Computed values

We ran r²SCAN+rVV10 on the interface between Zn(0001) and Ta<sub>2</sub>O<sub>5</sub>(111) (remark: this method failed a lab check: a work of adhesion's change between two substrates) and found that its interface separation energy is 0.48 J/m², its work of adhesion (lesser of the work of separation and twice the metal surface energy) is 0.48 J/m² and its contact angle is 100 degrees.
When a fcc Ag(100)/orthorhombic Te<sub>2</sub>SO<sub>7</sub>(010) stack is calculated with r²SCAN+rVV10 with HSE06 band edges (remark: this method failed a lab check: a barrier's change between two metals on one substrate), the electron injection barrier is 0.36 eV and the hole injection barrier is 4.46 eV.